Simulation summary

Within r²SCAN on HSE06 geometries, substitutional N on the O site in wurtzite ZnO (charge 0, spin 1/2, about Cs symmetry, nucleus: Zn with 3 O at 1.95 to 1.99 Å and 1 N at 1.98 Å, 1.98 Å from the atom with the most spin, mean of 2 alike) (remark: its structure isn't quite that of the measured centre) is found to have a ⁶⁷Zn quadrupolar coupling constant C_Q of 5.85 MHz and a Voronoi atomic spin population ρ of 0.037 electrons. Within r²SCAN on HSE06 geometries, the Mg–vacancy complex (Mg_Zn–V_Zn) in InGaZnO₄ (No. 10) (Ga and Zn ordered in rows, charge -1, spin 1/2, about C1 symmetry, nucleus: Zn with 4 O at 1.97 to 1.99 Å, 1.99 Å from the atom with the most spin) (remark: this charge is never the stable one) is found to have a ⁶⁷Zn quadrupolar coupling constant C_Q of 9.96 MHz and a Voronoi atomic spin population ρ of 0.006 electrons.